Computed values

chalcopyrite MgGeAs$_2$ by PBEsol -> enthalpy of formation -0.23 eV/atom
PdNiInSn (space group P4mm) by PBEsol -> enthalpy of formation -0.24 eV/atom
Ti$_3$Se$_2$Te$_4$ (space group P$\bar{3}$m1) by HSE06+D3(BJ) -> enthalpy of formation -0.97 eV/atom
CdHg4Se5 (space group I-4) by LDA (remark: doubtful: it includes the strain energy of another functional's geometry) -> enthalpy of formation -0.27 eV/atom
Rb2K2ZnBi2 (space group R-3m) by optB88-vdW -> enthalpy of formation -0.45 eV/atom
ordered Mg$_{0.5}$Cd$_{0.5}$Se (space group P4/mmm) by WC -> enthalpy of formation -0.90 eV/atom
Hf$_6$RhPb$_2$ (space group P$\bar{6}$2m) by r2SCAN+rVV10 (remark: doubtful: it includes the strain energy of another functional's geometry) -> enthalpy of formation -0.32 eV/atom
FeNiSi (space group P6$_3$/mmc) by PBEsol -> enthalpy of formation -0.46 eV/atom